Formula  Case  Method  Remark  Result
a-InGaZnO (In:Ga:Zn = 3:1:2)  O atom (bonded to 2 In and 2 Zn; 3.12 Å from the defect) at interstitial H (charge +1; as a hydroxyl; nearest metals In at 2.6 Å, In at 2.7 Å, In at 2.8 Å, Ga at 2.8 Å and In at 2.9 Å)  HSE06 on r2SCAN geometries  such values missed their lab check; a learned potential made the glass  quadrupole coupling C_Q of ¹⁷O 2.87 MHz
CH3CH2CH2CH2 adsorbed on Ni/Si-terminated NiSi(010) (axes b < a < c)  -  rev-vdW-DF2  -  net Bader charge on the adsorbate -0.62 e; work function change on adsorption (one adsorbate per 1.16 nm²) -0.43 eV; highest harmonic wavenumber of the adsorbate 3008 cm-1
gas-phase reaction SiH3(NC4H8) → SiH2 + pyrrolidine  NC4H8: pyrrolidino  transition-state theory on CCSD(T)//PBE0-D3(BJ)  not checked against measurements; the saddle lies below the separated products  log10 of the high-pressure rate constant in s⁻¹ (200 °C) -17.4; log10 of the high-pressure rate constant in s⁻¹ (300 °C) -11.9; log10 of the high-pressure rate constant in s⁻¹ (400 °C) -8.1
free-standing (110) slab of polar orthorhombic (Pca21) ZrO2 with 8 cation layers  polar c axis, bare surfaces  r2SCAN+rVV10  not checked against measurements  surface stress along the cell's 5.08 Å edge (positive if tensile) -2.30 N/m; surface stress perpendicular to the cell's 5.08 Å edge (positive if tensile) 0.77 N/m; magnitude of the shear surface stress along the cell's 5.08 Å edge 0.02 N/m
adsorbate-free Cu (111) facet  Si atom (bonded to 3 H and Cl, and to 2 Cu of the surface) of intact adsorbed SiH3Cl, θ = 1.14 nm⁻²  r2SCAN on r2SCAN+rVV10 geometries  at best metastable, as a reacted form is lower  Bader charge of Si (ground state) 2.13 e; Bader charge of Si (with the core hole, counting its charge) 1.01 e; adsorbate's gain of Bader electrons with the core hole (which overstates the charge transfer) 1.05
amorphous GaZnO_x (Ga/Zn = 1/1)  O atom (bonded to 2 Ga and 1 Zn; 3.82 Å from the defect) at interstitial H (charge +1; as a hydroxyl; nearest metals Zn at 2.3 Å, Zn at 2.4 Å, Zn at 2.5 Å, Zn at 2.8 Å and Zn at 3.2 Å)  LAK on r2SCAN geometries  such values missed their lab check; a learned potential made the glass  quadrupole coupling C_Q of ¹⁷O 4.95 MHz
aqueous half-reaction [Pd(OH)3(H2O)3]⁺ + 2 H⁺ + 2 e⁻ ⇌ [Pd(OH)(H2O)3]⁺ + 2 H2O  -  PBE0-D3(BJ)/SMD//B3LYP-D4 with no outer waters  the same calculation in ωB97M-V/SMD missed its lab check; the method's mean absolute error on like measurements is 0.38 V  standard reduction potential vs SHE 1.60 V
the reaction CHCHCHCHCHO* → CHCCHCHCHO* + H* on Mo(110)  -  harmonic transition-state theory on rev-vdW-DF2  this method missed its lab check on barriers  log10 of the forward rate constant in s⁻¹ (200 °C) 10.9; log10 of the forward rate constant in s⁻¹ (300 °C) 11.4; log10 of the forward rate constant in s⁻¹ (400 °C) 11.8; log10 of the backward rate constant in s⁻¹ (300 °C, per site at unit coverages) 4.1